First-principles data

Task: estimate the r2SCAN meta-GGA result for the (010) surface of SnSiGe2 (Pmc21) (7.1 Å film, hydrogen-capped).
Answer: slab thickness between the outermost non-H nuclei 4.631 Å and shortest distance between non-H atoms 2.391 Å

Task: estimate the r2SCAN meta-GGA result for the (100) facet of SnGe2 (C2/m) (9.0 Å thick hydrogen-passivated film).
Answer: slab thickness between the outermost non-H nuclei 7.554 Å and shortest distance between non-H atoms 2.430 Å